Simulation summary

When the gas-phase reaction AlMe2Cl(PMe3) → AlMe2Cl + PMe3 is calculated with a collision-limit estimate on PBE0-D3(BJ) (remark: not checked against measurements), the log10(k∞,max/s⁻¹) at 200 °C is 5.7, the log10(k∞,max/s⁻¹) at 300 °C is 7.9 and the log10(k∞,max/s⁻¹) at 400 °C is 9.4.